DFT results

PBEsol gives rhombohedral MgPb (space group R-3m) (remark: doubtful) a mean Fermi velocity of 12.49 10⁵ m/s.

PBE+rVV10L gives CoSe (space group P63/mmc) (+1.5% uniaxial strain along [0001]) (remark: doubtful) a mean Fermi velocity of 3.099 10⁵ m/s.

r²SCAN gives NaSb (space group P63/mmc) (remark: doubtful) a mean Fermi velocity of 3.715 10⁵ m/s.

LDA gives Tl (space group Im-3m) a mean Fermi velocity of 12.03 10⁵ m/s.

optB86b-vdW gives AgScO2 (space group P4/mmm) a mean Fermi velocity of 2.168 10⁵ m/s.

PBEsol gives rock-salt lanthanum monoantimonide (space group Fm-3m) (biaxially strained by +1.5% in the (001) plane, cell otherwise fixed) a mean Fermi velocity of 5.931 10⁵ m/s, an energy relative to the unstrained cell of 7.175 meV/atom and a mean in-plane stress, positive in tension of 2.142 GPa.

PBE+rVV10L gives HfSTe (space group P3m1) a mean Fermi velocity of 3.700 10⁵ m/s.

PBE predicts that trigonal TiMoN2 (space group P-3m1) (cell parameters taken from HfMoN2) (remark: doubtful) has a mean Fermi velocity of 3.033 10⁵ m/s.

r²SCAN gives δ-titanium(II) hydride a mean Fermi velocity of 1.968 10⁵ m/s.

LAK gives Cu3Au-type PtCu3 (remark: doubtful) a mean Fermi velocity of 6.682 10⁵ m/s.

PBEsol gives cubic HgZn2Sn (space group F-43m) a mean Fermi velocity of 11.37 10⁵ m/s.

r²SCAN gives AlCu (space group P4/mmm) (remark: doubtful) a mean Fermi velocity of 9.342 10⁵ m/s.

RPBE gives trigonal Ag2CuBi (space group P3m1) (remark: doubtful) a mean Fermi velocity of 8.422 10⁵ m/s.

r²SCAN predicts that MnCoPdNi (space group Pmmm) (remark: doubtful) has a mean Fermi velocity of 4.618 10⁵ m/s.

PBEsol gives B2 TiRh (space group Pm-3m) (remark: doubtful) a mean Fermi velocity of 3.240 10⁵ m/s.

PBEsol predicts that cubic CoAg2 (space group Fm-3m) has a mean Fermi velocity of 1.628 10⁵ m/s, a spin polarisation near the Fermi level of -82.58 % and a largest spin moment on one atom of 1.708 μB.

PBEsol predicts that Al (space group Im-3m) (remark: doubtful) has a mean Fermi velocity of 16.08 10⁵ m/s.

PBEsol gives trigonal MnFePt (space group P3m1) (remark: not the ground state) a mean Fermi velocity of 3.046 10⁵ m/s, a spin polarisation near the Fermi level of 15.34 % and a largest spin moment on one atom of 3.176 μB.

LDA predicts that orthorhombic NbTiSi2 (space group Cmmm) (remark: doubtful) has a mean Fermi velocity of 4.175 10⁵ m/s.

r²SCAN predicts that tetragonal FePt2Ni (space group P4/mmm) (biaxially strained by +3% in the (110) plane, cell otherwise fixed) (remark: doubtful) has a mean Fermi velocity of 4.230 10⁵ m/s.

LDA gives MgAg (space group R-3m) (remark: doubtful) a mean Fermi velocity of 10.71 10⁵ m/s.

PBEsol predicts that zinc-blende hafnium(III) nitride (remark: doubtful) has a mean Fermi velocity of 7.456 10⁵ m/s.

PW91 gives cubic rhenium(VI) oxide ((110)-plane biaxial strain: +0.5%) a mean Fermi velocity of 8.516 10⁵ m/s.

PBEsol gives tetragonal LiCuF2 (space group P4/mmm) a mean Fermi velocity of 2.098 10⁵ m/s.

revPBE predicts that L10 NiCu (space group P4/mmm) has a mean Fermi velocity of 2.816 10⁵ m/s.

r²SCAN predicts that rhombohedral InBSbAs (space group R3m) (remark: doubtful) has a mean Fermi velocity of 11.55 10⁵ m/s.

LDA predicts that CsCl-type CoFe (remark: doubtful) has a mean Fermi velocity of 3.148 10⁵ m/s.

PBE predicts that orthorhombic Zr2SiGe (space group Pmmm) (remark: doubtful) has a mean Fermi velocity of 3.851 10⁵ m/s.

PBEsol predicts that TaNbAsP (space group Imm2) (remark: doubtful) has a mean Fermi velocity of 3.215 10⁵ m/s.

PBEsol gives body-centered cubic elemental magnesium (remark: doubtful) a mean Fermi velocity of 11.27 10⁵ m/s and an energy relative to the P63/mmc structure of 15.70 meV/atom.

MS2 gives rhombohedral elemental antimony (P = 3 GPa) a mean Fermi velocity of 6.953 10⁵ m/s.

AM05 gives tetragonal NaAs (space group P4/mmm) (remark: doubtful) a mean Fermi velocity of 9.839 10⁵ m/s.